Crystal, Method, Remark, Result
In (101) on top of FeP2 (001), r2SCAN+rVV10, this method failed a lab check: work of separation, work of separation 1.86 J m⁻²
GdScO3 (110) on top of hexagonal GaN (10-10), r2SCAN+rVV10, -, work of separation 2.06 J m⁻²; closest atomic contact across the interface 1.89 angstrom; interface dipole barrier -0.396 eV
Ti5Si4 (100) on top of AlSb (110), r2SCAN+rVV10, this method failed a lab check: work of separation, work of separation 1.90 J m⁻²
Pnma LaScO3(100) on P-43m Cu3NbS4(110), r2SCAN+rVV10, -, work of separation 0.825 J m⁻²; closest atomic contact across the interface 1.82 angstrom; interface dipole barrier -2.32 eV
Fm-3m NbC(100) on Fm-3m ZrC(100), r2SCAN+rVV10, -, work of separation 1.73 J m⁻²; closest atomic contact across the interface 1.38 angstrom; work function difference (NbC minus ZrC) -0.400 eV
Fm-3m Au(110) on Cc Cu2SiS3(010), r2SCAN+rVV10, this method failed a lab check: work of separation, work of separation 1.26 J m⁻²
NbP (101) on top of Ba2NF (0001), r2SCAN+rVV10, this method failed a lab check: work of separation, work of separation 1.18 J m⁻²
interface between Re (0001) and LiNbO3 (11−20) (lithium niobate structure), r2SCAN+rVV10, this method failed a lab check: a work of adhesion's change between two substrates, work of separation 1.65 J m⁻²; W_adh (upper limit 2 × metal surface energy) 1.65 J m⁻²; contact angle 119 degrees
IrSi (010) on top of CaCd2P2 (10-11), r2SCAN+rVV10, this method failed a lab check: work of separation, work of separation 1.44 J m⁻²
ScAl3 (100) on top of Y2SiO5 (10-1), r2SCAN+rVV10, this method failed a lab check: work of separation, work of separation 1.05 J m⁻²
YPt3 (100) on top of Sr3Sn2O7 (100), r2SCAN+rVV10, this method failed a lab check: work of separation, work of separation 2.12 J m⁻²
I41md NbAs(103) on Immm LiC(101), r2SCAN+rVV10, this method failed a lab check: work of separation, work of separation 0.607 J m⁻²
cubic CdSe (110) on top of Sr3BiN (110), r2SCAN+rVV10, -, work of separation 1.15 J m⁻²; closest atomic contact across the interface 2.23 angstrom; interface dipole barrier 3.03 eV
YSb (100) on top of GdVO4 (110), r2SCAN+rVV10, this method failed a lab check: work of separation, work of separation 0.913 J m⁻²
"PtSi (100) on top of Ba2ZrS4 (001), lattice match 2", r2SCAN+rVV10, this method failed a lab check: work of separation, work of separation 0.989 J m⁻²
PtCoO2 (11-20) on top of LuNbO4 (110), r2SCAN+rVV10, this method failed a lab check: work of separation, work of separation 1.73 J m⁻²
Pnnm RuAs2(010) on P63mc BeO(10-10), r2SCAN+rVV10, -, work of separation 0.368 J m⁻²; closest atomic contact across the interface 2.67 angstrom; interface dipole barrier -0.00703 eV
P63/m Nb3Se4(10-10) on Fm-3m Ag(110), r2SCAN+rVV10, -, work of separation 1.20 J m⁻²; closest atomic contact across the interface 2.55 angstrom; work function difference (Nb3Se4 minus Ag) -0.572 eV
"Sn (110) on top of PtGe2 (101), lattice match 2", r2SCAN+rVV10, -, work of separation 1.63 J m⁻²; closest atomic contact across the interface 2.66 angstrom; work function difference (Sn minus PtGe2) -0.178 eV
Rh(111) on Y2SiO5(−111) (X2 oxyorthosilicate structure), r2SCAN+rVV10, this method failed a lab check: a work of adhesion's change between two substrates, work of separation 1.30 J m⁻²; W_adh (upper limit 2 × metal surface energy) 1.30 J m⁻²; contact angle 121 degrees
LiZnP (110) on top of Pr2O2Te (103), r2SCAN+rVV10, -, work of separation 0.822 J m⁻²; closest atomic contact across the interface 1.84 angstrom; interface dipole barrier 0.442 eV
"I4/mmm La2O2Te(102) on Cmc21 Cs2S3(010), fit 2", r2SCAN+rVV10, -, work of separation 0.423 J m⁻²; closest atomic contact across the interface 2.99 angstrom; interface dipole barrier 1.47 eV
NiSi (001) on top of ScS (100), r2SCAN+rVV10, -, work of separation 1.62 J m⁻²; closest atomic contact across the interface 2.37 angstrom; work function difference (NiSi minus ScS) 1.73 eV
MoB (001) on top of Ni (100), r2SCAN+rVV10, -, work of separation 5.19 J m⁻²; closest atomic contact across the interface 1.99 angstrom; work function difference (MoB minus Ni) -0.376 eV
monoclinic MoTe2 (001) on top of Ni3Si (110), r2SCAN+rVV10, -, work of separation 1.95 J m⁻²; closest atomic contact across the interface 2.45 angstrom; work function difference (MoTe2 minus Ni3Si) 0.237 eV
NdOBr (001) on top of MoSe2 (0001), r2SCAN+rVV10, -, work of separation 0.249 J m⁻²; closest atomic contact across the interface 3.74 angstrom; interface dipole barrier -0.0975 eV
interface between CuZn (110) and Zr-terminated SrZrO3 (101) (orthorhombic perovskite structure), r2SCAN+rVV10, this method failed a lab check: a work of adhesion's change between two substrates, work of separation 1.07 J m⁻²; W_adh (upper limit 2 × metal surface energy) 1.07 J m⁻²; contact angle 110 degrees
"R-3m MgCN2(01-12) on I41/a CaMoO4(001), fit 2", r2SCAN+rVV10, -, work of separation 0.515 J m⁻²; closest atomic contact across the interface 2.13 angstrom; interface dipole barrier 0.0137 eV
BaTe (100) on top of BaTe3 (001), r2SCAN+rVV10, -, work of separation 0.331 J m⁻²; closest atomic contact across the interface 3.10 angstrom; interface dipole barrier -0.796 eV
P-3m1 HfS2(0001) on Pnma Sr2Ge(001), r2SCAN+rVV10, -, work of separation 0.987 J m⁻²; closest atomic contact across the interface 2.86 angstrom; interface dipole barrier 2.67 eV
Cu3Al (100) on top of BaAu2O4 (110), r2SCAN+rVV10, this method failed a lab check: work of separation, work of separation 3.27 J m⁻²
InGaN2 (100) [wurtzite (11-20)] on top of CaCrO4 (110), r2SCAN+rVV10, -, work of separation 0.848 J m⁻²; closest atomic contact across the interface 1.97 angstrom; interface dipole barrier 0.871 eV